DFT results

When Ta$_{2}$Pd (I4/mcm) (on the lattice of Ta2Ni) is calculated with r2SCAN, the resistivity from phonons at 300 K (in the basal plane) is 69.02 μΩ cm, the resistivity from phonons at 300 K (along c) is 38.25 μΩ cm, the electron-phonon coupling constant λ is 0.824 and the electrons' mean free path at 300 K is 2.244 nm. When HfLi$_{2}$ (P6/mmm) is calculated with r2SCAN, the resistivity from phonons at 300 K (in the basal plane) is 43.02 μΩ cm, the resistivity from phonons at 300 K (along c) is 22.82 μΩ cm, the electron-phonon coupling constant λ is 0.592 and the electrons' mean free path at 300 K is 5.838 nm. We ran r2SCAN on NiGaSb (R$\bar{3}$m) and found that its resistivity from phonons at 300 K (in the basal plane) is 15.83 μΩ cm, its resistivity from phonons at 300 K (along c) is 15.95 μΩ cm, its electron-phonon coupling constant λ is 0.452 and its electrons' mean free path at 300 K is 8.270 nm. We ran r2SCAN on TaNiSi (F$\bar{4}$3m) (-1% biaxial strain in the (001) plane) (remark: doubtful) and found that its resistivity from phonons at 300 K (in the basal plane) is 69.75 μΩ cm, its resistivity from phonons at 300 K (along c) is 73.96 μΩ cm, its electron-phonon coupling constant λ is 1.243 and its electrons' mean free path at 300 K is 1.500 nm. When RuPt (I4$_{1}$/amd) is calculated with r2SCAN, the resistivity from phonons at 300 K (in the basal plane) is 8.967 μΩ cm, the resistivity from phonons at 300 K (along c) is 18.74 μΩ cm, the electron-phonon coupling constant λ is 0.427 and the electrons' mean free path at 300 K is 5.760 nm. We ran r2SCAN on LaZn$_{2}$Ga$_{3}$ (P6/mmm) and found that its resistivity from phonons at 300 K (in the basal plane) is 17.77 μΩ cm, its resistivity from phonons at 300 K (along c) is 18.88 μΩ cm, its electron-phonon coupling constant λ is 0.659 and its electrons' mean free path at 300 K is 7.340 nm. When ReRh3 (P63/mmc) is calculated with r2SCAN, the resistivity from phonons at 300 K (in the basal plane) is 30.16 μΩ cm, the resistivity from phonons at 300 K (along c) is 45.98 μΩ cm, the electron-phonon coupling constant λ is 0.513 and the electrons' mean free path at 300 K is 3.670 nm. When Pt$_{3}$Ag$_{2}$Cu (P$\bar{3}$m1) is calculated with r2SCAN, the resistivity from phonons at 300 K (in the basal plane) is 3.580 μΩ cm, the resistivity from phonons at 300 K (along c) is 4.856 μΩ cm, the electron-phonon coupling constant λ is 0.187 and the electrons' mean free path at 300 K is 26.35 nm. We ran PBEsol on Sc$_{2}$AlSi$_{2}$ (P4/mbm) and found that its resistivity from phonons at 300 K (in the basal plane) is 28.57 μΩ cm, its resistivity from phonons at 300 K (along c) is 23.94 μΩ cm, its electron-phonon coupling constant λ is 0.256 and its electrons' mean free path at 300 K is 8.766 nm. When Mg$_{2}$ScZrAu$_{2}$Cu$_{2}$ (P$\bar{4}$m2) is calculated with r2SCAN, the resistivity from phonons at 300 K (in the basal plane) is 31.94 μΩ cm, the resistivity from phonons at 300 K (along c) is 27.68 μΩ cm, the electron-phonon coupling constant λ is 0.595 and the electrons' mean free path at 300 K is 4.261 nm. We ran r2SCAN on SrAl (R$\bar{3}$m) (remark: doubtful) and found that its resistivity from phonons at 300 K (in the basal plane) is 23.04 μΩ cm, its resistivity from phonons at 300 K (along c) is 67.58 μΩ cm, its electron-phonon coupling constant λ is 0.108 and its electrons' mean free path at 300 K is 18.12 nm. We ran r2SCAN on MgCu$_{3}$ (I4/mmm) and found that its resistivity from phonons at 300 K (in the basal plane) is 3.488 μΩ cm, its resistivity from phonons at 300 K (along c) is 3.387 μΩ cm, its electron-phonon coupling constant λ is 0.209 and its electrons' mean free path at 300 K is 22.46 nm.